Computed values

PBE run on YLuO3 (space group P3m1) finished: lowest zone-centre optic mode frequency (negative when imaginary) = 116.6 1/cm, average ε∞ = 4.361, directionally averaged long-wavelength refractive index = 2.088, birefringence n∥ − n⊥ relative to the optic axis = -0.043
PBEsol run on fluorite-type SnO2 (space group Fm-3m) finished: lowest zone-centre optic mode frequency (negative when imaginary) = 311.4 1/cm
SevenNet-0+D3(BJ) (machine-learned potential) run on ordered In0.25Ga0.75Te0.5Se0.5 (space group P3m1), -0.8% equibiaxial strain in (0001) finished: lowest zone-centre optic mode frequency (negative when imaginary) = 14.84 1/cm
r2SCAN run on AcH2 (space group Fm-3m), -2.25% [111] uniaxial strain, lateral dimensions fixed finished: lowest zone-centre optic mode frequency (negative when imaginary) = 799.0 1/cm
PBEsol+D3(BJ) run on ordered Li3OCl0.5Br0.5 (space group P4/mmm), ε_[001] = +2.4%, uniaxial finished: lowest zone-centre optic mode frequency (negative when imaginary) = 124.1 1/cm
SevenNet-l3i5 (machine-learned potential) run on Sr2ZrSnO6 (space group Pmm2) finished: lowest zone-centre optic mode frequency (negative when imaginary) = 24.16 1/cm
rev-vdW-DF2 run on Ti2MoAl (space group Fm-3m) finished: lowest zone-centre optic mode frequency (negative when imaginary) = 164.2 1/cm
MACE-MPA-0 (machine-learned potential) run on Sr2LaNbO6 (space group Amm2) finished: lowest zone-centre optic mode frequency (negative when imaginary) = -86.37 1/cm
PBEsol run on ordered Cd0.5Zn0.5Se (space group R3m) finished: lowest zone-centre optic mode frequency (negative when imaginary) = 28.62 1/cm
PET-MAD-S 1.6+D3(BJ) (machine-learned potential) run on Na2TaNbO6 (space group Fm-3m), at 12 GPa finished: lowest zone-centre optic mode frequency (negative when imaginary) = -196.5 1/cm
PBE run on GaNbO4 (space group Cmmm) finished: lowest zone-centre optic mode frequency (negative when imaginary) = -68.55 1/cm, average ε∞ = 5.646
PBE+D3(BJ) run on ordered InTe0.5Se0.5 (space group R3m) finished: lowest zone-centre optic mode frequency (negative when imaginary) = 35.13 1/cm
PET-MAD-S 1.6 (machine-learned potential) run on WMoSe4, sheet, +1.5% uniaxial strain in its plane, at right angles to a shortest lattice vector, other dimensions held finished: lowest zone-centre optic mode frequency (negative when imaginary) = 100.3 1/cm
GFN1-xTB (tight binding) run on beta-tin Si (space group I41/amd), -1.2% uniaxial strain along [110] finished: lowest zone-centre optic mode frequency (negative when imaginary) = 133.6 1/cm
PBE run on hexagonal La2O3, ε_[0001] = -1%, uniaxial finished: lowest zone-centre optic mode frequency (negative when imaginary) = 99.09 1/cm, average ε∞ = 4.773, directionally averaged long-wavelength refractive index = 2.185, birefringence n∥ − n⊥ relative to the optic axis = -0.022 [experiment: unstrained La2O3 (P-3m1): electronic permittivity 4 (refractive index squared), refractive index 2.03 (at 589 nm, only one index listed)]
PET-OMAD-S (machine-learned potential) run on ordered W0.375Mo0.625N (space group C2/m) finished: lowest zone-centre optic mode frequency (negative when imaginary) = -157.6 1/cm